Ga on the Al site in Zn₃GaAlSe₆ (space group R3, #146) was studied in r2SCAN with HSE06 band edges, where its transition level above valence band (+1/0) equals 0.07 eV and its transition level below conduction band (+1/0) equals 2.51 eV.

Within r2SCAN with HSE06 band edges, Si on Sb's site in Sr2ScSbO6 (space group P21/c) (remark: further charges may be stable) is found to have a zero phonon line (electron capture at charge 0) of 4.29 eV, a relaxation energy (electron capture at charge 0) of 1.32 eV, a mean phonon energy (electron capture at charge 0) of 64 meV, a lower bound on the Huang Rhys factor (electron capture at charge 0) of 20.8, a classical barrier to nonradiative capture (electron capture at charge 0) of 1.67 eV and an emission peak if radiative (electron capture at charge 0) of 2.97 eV.

Within r2SCAN with HSE06 band edges, H at an interstitial site in pyroxene CaZnGe₂O₆ is found to have a transition level above valence band (+1/-1) of 3.87 eV and a transition level below conduction band (+1/-1) of 0.64 eV.

Within DFT-HSE06, Be on Ga's site next to Mg on Ga's site in beta-Ga2O3 (space group C2/m) (remark: the host may rearrange around Be_Ga–Mg_Ga(+1)) is found to have a transition level above valence band (+1/0) of 0.59 eV and a transition level below conduction band (+1/0) of 3.59 eV.